Calculated properties

With PBEsol, we obtain for Ti5RhSb3 in P63/mcm a bulk modulus of 134 GPa.